Simulation summary

DFT-PBEsol run on Ta₃AsSe₃ (P6₃/m) finished: lowest plasma frequency of any direction = 1.33 eV, highest plasma frequency of any direction = 2.28 eV, root-mean-square Fermi velocity = 2.71 10⁵ m/s, resistivity times mean free path = 48.8 10⁻¹⁶ Ω m², resistivity times mean free path, along the best axis = 28.0 10⁻¹⁶ Ω m², resistivity times mean free path, along the worst axis = 77.6 10⁻¹⁶ Ω m²
DFT-PBEsol run on Ru₂La₂I (P6₃/mmc) finished: lowest plasma frequency of any direction = 0.99 eV, highest plasma frequency of any direction = 2.66 eV, root-mean-square Fermi velocity = 2.18 10⁵ m/s, resistivity times mean free path = 22.4 10⁻¹⁶ Ω m², resistivity times mean free path, along the best axis = 16.1 10⁻¹⁶ Ω m², resistivity times mean free path, along the worst axis = 104.7 10⁻¹⁶ Ω m²
DFT-r2SCAN run on TaPbS₂ (P6₃/mmc) finished: lowest plasma frequency of any direction = 2.72 eV, highest plasma frequency of any direction = 5.12 eV, root-mean-square Fermi velocity = 7.50 10⁵ m/s, resistivity times mean free path = 22.3 10⁻¹⁶ Ω m², resistivity times mean free path, along the best axis = 17.6 10⁻¹⁶ Ω m², resistivity times mean free path, along the worst axis = 48.3 10⁻¹⁶ Ω m²
DFT-r2SCAN run on YAlC (Cmcm) finished: lowest plasma frequency of any direction = 2.32 eV, highest plasma frequency of any direction = 3.35 eV, root-mean-square Fermi velocity = 6.29 10⁵ m/s, resistivity times mean free path = 42.4 10⁻¹⁶ Ω m², resistivity times mean free path, along the best axis = 30.3 10⁻¹⁶ Ω m², resistivity times mean free path, along the worst axis = 55.5 10⁻¹⁶ Ω m²
DFT-PBE run on AlIrY (Pnma) finished: lowest plasma frequency of any direction = 2.02 eV, highest plasma frequency of any direction = 4.21 eV, root-mean-square Fermi velocity = 3.64 10⁵ m/s, resistivity times mean free path = 17.1 10⁻¹⁶ Ω m², resistivity times mean free path, along the best axis = 11.0 10⁻¹⁶ Ω m², resistivity times mean free path, along the worst axis = 44.6 10⁻¹⁶ Ω m²
DFT-r2SCAN run on Nb3Bi (Pm-3n) finished: lowest plasma frequency of any direction = 2.10 eV, highest plasma frequency of any direction = 2.10 eV, root-mean-square Fermi velocity = 3.09 10⁵ m/s, resistivity times mean free path = 36.9 10⁻¹⁶ Ω m², resistivity times mean free path, along the best axis = 36.9 10⁻¹⁶ Ω m², resistivity times mean free path, along the worst axis = 36.9 10⁻¹⁶ Ω m²
DFT-r2SCAN run on Rh₂HfMg (Fm3̄m) finished: lowest plasma frequency of any direction = 3.09 eV, highest plasma frequency of any direction = 3.09 eV, root-mean-square Fermi velocity = 5.22 10⁵ m/s, resistivity times mean free path = 29.0 10⁻¹⁶ Ω m², resistivity times mean free path, along the best axis = 29.0 10⁻¹⁶ Ω m², resistivity times mean free path, along the worst axis = 29.0 10⁻¹⁶ Ω m²
DFT-r2SCAN run on Ag₂CaSi₂ (I4/mmm) finished: lowest plasma frequency of any direction = 5.18 eV, highest plasma frequency of any direction = 6.28 eV, root-mean-square Fermi velocity = 9.36 10⁵ m/s, resistivity times mean free path = 15.0 10⁻¹⁶ Ω m², resistivity times mean free path, along the best axis = 11.8 10⁻¹⁶ Ω m², resistivity times mean free path, along the worst axis = 17.3 10⁻¹⁶ Ω m²
DFT-r2SCAN run on RhCaAsF (P4/nmm) finished: lowest plasma frequency of any direction = 0.24 eV, highest plasma frequency of any direction = 3.94 eV, root-mean-square Fermi velocity = 3.87 10⁵ m/s, resistivity times mean free path = 20.5 10⁻¹⁶ Ω m², resistivity times mean free path, along the best axis = 13.7 10⁻¹⁶ Ω m², spin polarisation of the current, negative for the minority spin = 0.0 %
DFT-r2SCAN run on ordered W₀.₂₅Mo₀.₇₅C (P6̄m2) finished: lowest plasma frequency of any direction = 3.56 eV, highest plasma frequency of any direction = 4.07 eV, root-mean-square Fermi velocity = 5.81 10⁵ m/s, resistivity times mean free path = 19.1 10⁻¹⁶ Ω m², resistivity times mean free path, along the best axis = 17.7 10⁻¹⁶ Ω m², resistivity times mean free path, along the worst axis = 22.6 10⁻¹⁶ Ω m²
DFT-r2SCAN run on Li2ZnAl (F-43m) finished: lowest plasma frequency of any direction = 7.26 eV, highest plasma frequency of any direction = 7.26 eV, root-mean-square Fermi velocity = 11.32 10⁵ m/s, resistivity times mean free path = 10.7 10⁻¹⁶ Ω m², resistivity times mean free path, along the best axis = 10.7 10⁻¹⁶ Ω m², resistivity times mean free path, along the worst axis = 10.7 10⁻¹⁶ Ω m²
DFT-PBEsol run on Cu₃LiS (P4/nmm) finished: lowest plasma frequency of any direction = 0.61 eV, highest plasma frequency of any direction = 3.45 eV, root-mean-square Fermi velocity = 5.13 10⁵ m/s, resistivity times mean free path = 35.0 10⁻¹⁶ Ω m², resistivity times mean free path, along the best axis = 24.0 10⁻¹⁶ Ω m², resistivity times mean free path, along the worst axis = 400.6 10⁻¹⁶ Ω m²
DFT-PBE run on NiAs-type ZrTe finished: lowest plasma frequency of any direction = 2.64 eV, highest plasma frequency of any direction = 2.69 eV, root-mean-square Fermi velocity = 4.10 10⁵ m/s, resistivity times mean free path = 33.0 10⁻¹⁶ Ω m², resistivity times mean free path, along the best axis = 32.7 10⁻¹⁶ Ω m², resistivity times mean free path, along the worst axis = 33.2 10⁻¹⁶ Ω m²
DFT-r2SCAN run on Zn₃Au₂Ca (P6/mmm) finished: lowest plasma frequency of any direction = 5.68 eV, highest plasma frequency of any direction = 7.76 eV, root-mean-square Fermi velocity = 8.99 10⁵ m/s, resistivity times mean free path = 12.0 10⁻¹⁶ Ω m², resistivity times mean free path, along the best axis = 8.9 10⁻¹⁶ Ω m², resistivity times mean free path, along the worst axis = 14.5 10⁻¹⁶ Ω m²
DFT-r2SCAN run on LaPdP (P63/mmc) finished: lowest plasma frequency of any direction = 0.83 eV, highest plasma frequency of any direction = 1.84 eV, root-mean-square Fermi velocity = 3.82 10⁵ m/s, resistivity times mean free path = 84.2 10⁻¹⁶ Ω m², resistivity times mean free path, along the best axis = 64.9 10⁻¹⁶ Ω m², resistivity times mean free path, along the worst axis = 207.0 10⁻¹⁶ Ω m²
DFT-r2SCAN run on PbMgY (I4/mmm) finished: lowest plasma frequency of any direction = 2.19 eV, highest plasma frequency of any direction = 3.30 eV, root-mean-square Fermi velocity = 5.31 10⁵ m/s, resistivity times mean free path = 30.7 10⁻¹⁶ Ω m², resistivity times mean free path, along the best axis = 25.5 10⁻¹⁶ Ω m², resistivity times mean free path, along the worst axis = 52.2 10⁻¹⁶ Ω m²